{"formula": "tetragonal VNiPd6", "sg": "P4/mmm, #123", "xc": "r²SCAN", "zz component of the V electric-field-gradient tensor in its principal axis system [×10²¹ V/m²]": -1.68, "V quadrupolar asymmetry parameter ηQ": 0.00, "V quadrupolar coupling constant CQ (absolute value) [MHz]": 2.12, "frequency of the uppermost V NQR line [MHz]": 0.453, "zz component of the Ni electric-field-gradient tensor in its principal axis system [×10²¹ V/m²]": 10.8, "Ni quadrupolar asymmetry parameter ηQ": 0.00}
{"formula": "orthorhombic Ca3SnH2", "sg": "Cmcm, #63", "xc": "r²SCAN", "zz component of the Sn electric-field-gradient tensor in its principal axis system [×10²¹ V/m²]": -6.12, "Sn quadrupolar asymmetry parameter ηQ": 0.13, "zz component of the H electric-field-gradient tensor in its principal axis system [×10²¹ V/m²]": -0.039, "H quadrupolar asymmetry parameter ηQ": 0.00, "H quadrupolar coupling constant CQ (absolute value) [MHz]": 0.0027, "frequency of the uppermost H NQR line [MHz]": 0.002}
{"formula": "triclinic TlCoFe2Cl8", "sg": "P-1, #2", "xc": "r²SCAN+U+rVV10", "zz component of the Fe electric-field-gradient tensor in its principal axis system [×10²¹ V/m²]": 11.1, "Fe quadrupolar asymmetry parameter ηQ": 0.37}
{"formula": "rhombohedral NaCa3OsO6", "sg": "R-3c, #167", "xc": "r²SCAN", "zz component of the Na electric-field-gradient tensor in its principal axis system [×10²¹ V/m²]": -1.43, "Na quadrupolar asymmetry parameter ηQ": 0.00, "Na quadrupolar coupling constant CQ (absolute value) [MHz]": 3.61, "frequency of the uppermost Na NQR line [MHz]": 1.80, "zz component of the Ca electric-field-gradient tensor in its principal axis system [×10²¹ V/m²]": -2.22, "Ca quadrupolar asymmetry parameter ηQ": 0.58}
{"formula": "tetragonal ZnSnAs2 (zinc tin arsenide)", "sg": "P-4m2, #115", "xc": "r²SCAN+rVV10", "zz component of the Zn electric-field-gradient tensor in its principal axis system [×10²¹ V/m²]": 0.53, "Zn quadrupolar asymmetry parameter ηQ": 0.00, "Zn quadrupolar coupling constant CQ (absolute value) [MHz]": 1.57, "frequency of the uppermost Zn NQR line [MHz]": 0.470, "zz component of the Sn electric-field-gradient tensor in its principal axis system [×10²¹ V/m²]": -0.93, "Sn quadrupolar asymmetry parameter ηQ": 0.00}
{"formula": "monoclinic Ba2Zn3Ga", "sg": "Cm, #8", "xc": "r²SCAN", "zz component of the Ga electric-field-gradient tensor in its principal axis system [×10²¹ V/m²]": 5.08, "Ga quadrupolar asymmetry parameter ηQ": 0.46, "Ga quadrupolar coupling constant CQ (absolute value) [MHz]": 21.0, "frequency of the uppermost Ga NQR line [MHz]": 10.9}
{"formula": "Lu3Cu4Ge4", "sg": "Immm", "xc": "r²SCAN", "zz component of the Cu electric-field-gradient tensor in its principal axis system [×10²¹ V/m²]": -1.72, "Cu quadrupolar asymmetry parameter ηQ": 0.72, "Cu quadrupolar coupling constant CQ (absolute value) [MHz]": 9.14, "frequency of the uppermost Cu NQR line [MHz]": 4.95}
{"formula": "scheelite-type rubidium pertechnetate", "xc": "r²SCAN", "zz component of the Rb electric-field-gradient tensor in its principal axis system [×10²¹ V/m²]": -1.65, "Rb quadrupolar asymmetry parameter ηQ": 0.00, "Rb quadrupolar coupling constant CQ (absolute value) [MHz]": 5.32, "frequency of the uppermost Rb NQR line [MHz]": 2.66, "zz component of the Tc electric-field-gradient tensor in its principal axis system [×10²¹ V/m²]": 1.10, "Tc quadrupolar asymmetry parameter ηQ": 0.00}
{"formula": "Sr3Ir4In4", "sg": "I-43m", "xc": "r²SCAN", "zz component of the Sr electric-field-gradient tensor in its principal axis system [×10²¹ V/m²]": -10.7, "Sr quadrupolar asymmetry parameter ηQ": 0.00, "Sr quadrupolar coupling constant CQ (absolute value) [MHz]": 78.7, "frequency of the uppermost Sr NQR line [MHz]": 13.1, "zz component of the In electric-field-gradient tensor in its principal axis system [×10²¹ V/m²]": -21.4, "In quadrupolar asymmetry parameter ηQ": 0.00}
{"formula": "CrNbN", "sg": "P4/nmm", "xc": "r²SCAN", "zz component of the Cr electric-field-gradient tensor in its principal axis system [×10²¹ V/m²]": -1.67, "Cr quadrupolar asymmetry parameter ηQ": 0.00, "Cr quadrupolar coupling constant CQ (absolute value) [MHz]": 6.06, "frequency of the uppermost Cr NQR line [MHz]": 3.03, "zz component of the Nb electric-field-gradient tensor in its principal axis system [×10²¹ V/m²]": 5.61, "Nb quadrupolar asymmetry parameter ηQ": 0.00}
{"formula": "monoclinic CaBiTiO5", "sg": "P2_1/c, #14", "xc": "r²SCAN", "zz component of the Ca electric-field-gradient tensor in its principal axis system [×10²¹ V/m²]": -3.36, "Ca quadrupolar asymmetry parameter ηQ": 0.87, "Ca quadrupolar coupling constant CQ (absolute value) [MHz]": 3.31, "frequency of the uppermost Ca NQR line [MHz]": 0.652, "zz component of the Bi electric-field-gradient tensor in its principal axis system [×10²¹ V/m²]": -17.9, "Bi quadrupolar asymmetry parameter ηQ": 0.30}
{"formula": "Mg3TiPd4", "sg": "P4/mmm", "xc": "r²SCAN", "zz component of the Ti electric-field-gradient tensor in its principal axis system [×10²¹ V/m²]": 0.57, "Ti quadrupolar asymmetry parameter ηQ": 0.00, "Ti quadrupolar coupling constant CQ (absolute value) [MHz]": 3.38, "frequency of the uppermost Ti NQR line [MHz]": 0.724}
{"formula": "hexagonal ScZrNi4In2", "sg": "P-6m2, #187", "xc": "r²SCAN", "zz component of the Sc electric-field-gradient tensor in its principal axis system [×10²¹ V/m²]": -1.98, "Sc quadrupolar asymmetry parameter ηQ": 0.00, "Sc quadrupolar coupling constant CQ (absolute value) [MHz]": 10.6, "frequency of the uppermost Sc NQR line [MHz]": 2.26, "zz component of the Zr electric-field-gradient tensor in its principal axis system [×10²¹ V/m²]": -3.75, "Zr quadrupolar asymmetry parameter ηQ": 0.00}
{"formula": "tetragonal MgNiZn2", "sg": "I4/mmm, #139", "xc": "r²SCAN", "zz component of the Mg electric-field-gradient tensor in its principal axis system [×10²¹ V/m²]": 1.29, "Mg quadrupolar asymmetry parameter ηQ": 0.00, "Mg quadrupolar coupling constant CQ (absolute value) [MHz]": 6.21, "frequency of the uppermost Mg NQR line [MHz]": 1.86, "zz component of the Ni electric-field-gradient tensor in its principal axis system [×10²¹ V/m²]": -0.33, "Ni quadrupolar asymmetry parameter ηQ": 0.00}
{"formula": "trigonal KPbBiCl6", "sg": "P-31c, #163", "xc": "r²SCAN+rVV10", "zz component of the Bi electric-field-gradient tensor in its principal axis system [×10²¹ V/m²]": 2.63, "Bi quadrupolar asymmetry parameter ηQ": 0.00, "Bi quadrupolar coupling constant CQ (absolute value) [MHz]": 26.8, "frequency of the uppermost Bi NQR line [MHz]": 4.47, "zz component of the Cl electric-field-gradient tensor in its principal axis system [×10²¹ V/m²]": -7.45, "Cl quadrupolar asymmetry parameter ηQ": 0.96}
{"formula": "tetragonal MgZr2Cu", "sg": "P4mm, #99", "xc": "r²SCAN", "zz component of the Mg electric-field-gradient tensor in its principal axis system [×10²¹ V/m²]": -0.64, "Mg quadrupolar asymmetry parameter ηQ": 0.00, "Mg quadrupolar coupling constant CQ (absolute value) [MHz]": 3.10, "frequency of the uppermost Mg NQR line [MHz]": 0.930, "zz component of the Cu electric-field-gradient tensor in its principal axis system [×10²¹ V/m²]": -1.22, "Cu quadrupolar asymmetry parameter ηQ": 0.00}
{"formula": "trigonal SrYIrO6", "sg": "P-31c, #163", "xc": "r²SCAN", "zz component of the O electric-field-gradient tensor in its principal axis system [×10²¹ V/m²]": 6.19, "O quadrupolar asymmetry parameter ηQ": 0.43, "O quadrupolar coupling constant CQ (absolute value) [MHz]": 3.83, "frequency of the uppermost O NQR line [MHz]": 1.11}
{"formula": "β-lithium vanadyl arsenate", "xc": "r²SCAN+U", "zz component of the Li electric-field-gradient tensor in its principal axis system [×10²¹ V/m²]": -0.135, "Li quadrupolar asymmetry parameter ηQ": 0.71, "Li quadrupolar coupling constant CQ (absolute value) [MHz]": 0.131, "frequency of the uppermost Li NQR line [MHz]": 0.070, "zz component of the V electric-field-gradient tensor in its principal axis system [×10²¹ V/m²]": 7.38, "V quadrupolar asymmetry parameter ηQ": 0.26}
{"formula": "monoclinic MoP2 (molybdenum diphosphide)", "sg": "C2/m, #12", "xc": "r²SCAN", "zz component of the Mo electric-field-gradient tensor in its principal axis system [×10²¹ V/m²]": 7.15, "Mo quadrupolar asymmetry parameter ηQ": 0.42, "Mo quadrupolar coupling constant CQ (absolute value) [MHz]": 3.80, "frequency of the uppermost Mo NQR line [MHz]": 1.10}
{"formula": "monoclinic La6CN2", "sg": "C2/m, #12", "xc": "r²SCAN+rVV10", "zz component of the C electric-field-gradient tensor in its principal axis system [×10²¹ V/m²]": 0.28, "C quadrupolar asymmetry parameter ηQ": 0.17, "zz component of the N electric-field-gradient tensor in its principal axis system [×10²¹ V/m²]": -0.36, "N quadrupolar asymmetry parameter ηQ": 0.16, "N quadrupolar coupling constant CQ (absolute value) [MHz]": 0.176, "frequency of the uppermost N NQR line [MHz]": 0.139}
{"formula": "Nb6RuPd", "sg": "Pm-3", "xc": "r²SCAN", "zz component of the Nb electric-field-gradient tensor in its principal axis system [×10²¹ V/m²]": 10.6, "Nb quadrupolar asymmetry parameter ηQ": 0.43, "Nb quadrupolar coupling constant CQ (absolute value) [MHz]": 82.4, "frequency of the uppermost Nb NQR line [MHz]": 13.5, "zz component of the Ru electric-field-gradient tensor in its principal axis system [×10²¹ V/m²]": 0.00, "zz component of the Pd electric-field-gradient tensor in its principal axis system [×10²¹ V/m²]": 0.00}
{"formula": "monoclinic Sr2Ir3O8", "sg": "C2/m, #12", "xc": "r²SCAN", "zz component of the Sr electric-field-gradient tensor in its principal axis system [×10²¹ V/m²]": -5.10, "Sr quadrupolar asymmetry parameter ηQ": 0.49, "Sr quadrupolar coupling constant CQ (absolute value) [MHz]": 37.6, "frequency of the uppermost Sr NQR line [MHz]": 6.15}
{"formula": "monoclinic BaAl4Te7", "sg": "Pc, #7", "xc": "r²SCAN+rVV10", "zz component of the Ba electric-field-gradient tensor in its principal axis system [×10²¹ V/m²]": -4.31, "Ba quadrupolar asymmetry parameter ηQ": 0.68, "Ba quadrupolar coupling constant CQ (absolute value) [MHz]": 24.6, "frequency of the uppermost Ba NQR line [MHz]": 13.2}
{"formula": "orthorhombic Hf2PdGa", "sg": "Amm2, #38", "xc": "r²SCAN", "zz component of the Pd electric-field-gradient tensor in its principal axis system [×10²¹ V/m²]": 10.9, "Pd quadrupolar asymmetry parameter ηQ": 0.07, "Pd quadrupolar coupling constant CQ (absolute value) [MHz]": 174, "frequency of the uppermost Pd NQR line [MHz]": 52.3, "zz component of the Ga electric-field-gradient tensor in its principal axis system [×10²¹ V/m²]": 7.83, "Ga quadrupolar asymmetry parameter ηQ": 0.03}